Computed values

We ran DFT-r2SCAN on Ba2PdPt (P21/m) and found that its shortest interatomic distance is 2.852 Å.
We ran DFT-r2SCAN on CN3Nb2Ti2 (C2/m) and found that its shortest interatomic distance is 2.076 Å.
We ran DFT-r2SCAN on Fe2Pt2Ni5 (C2/m) and found that its shortest interatomic distance is 2.457 Å.
We ran DFT-HSE06 on Ag2CdS3SiTe (Cm) and found that its shortest interatomic distance is 2.132 Å.
When GaN6Sc5 (C2/m) is calculated with DFT-r2SCAN, the shortest interatomic distance is 2.219 Å.
When Ag7Pd5 (C2/m) is calculated with DFT-r2SCAN, the shortest interatomic distance is 2.802 Å.
We ran DFT-r2SCAN on TaNb4Se2S2 (C2/m) and found that its shortest interatomic distance is 2.483 Å.
We ran DFT-PBEsol on Ge3SSeTe (Cm) and found that its shortest interatomic distance is 2.515 Å.
We ran DFT-HSE06 on NbO4Rh (P2/c) and found that its shortest interatomic distance is 1.915 Å.
We ran DFT-r2SCAN on HfPtSi (P21/m) and found that its shortest interatomic distance is 2.428 Å.
We ran DFT-HSE06 on PbSnSSe (Cm) and found that its shortest interatomic distance is 2.726 Å.
We ran DFT-r2SCAN on Au4Ag7Sb (C2/m) and found that its shortest interatomic distance is 2.872 Å.